YMnRuSi₂ (#119)
functional: vdW-DF-cx
density of states within about 0.4 eV of the Fermi level: 0.515 states/eV per atom
spin polarisation near the Fermi level: -14.94 %
largest spin moment on one atom: 2.572 μB

PNO (#9)
functional: DFT (PBEsol)
remark: without LO-TO splitting
highest zone-center phonon: 1280 cm-1